## BeGaSiN₃(031) surface (space group #21)
DFT (r2SCAN) results
surface energy: 2.38 J/m²

## Ca3Cd2As2Se2 (space group R-3m), neutral Se vacancy, Se-rich
DFT (r2SCAN) results
formation energy: 5.14 eV